formula & space group & method & bulk elastic modulus [GPa] \\
\hline
ScInSe2 & R-3m & DFT-PBEsol & 47 \\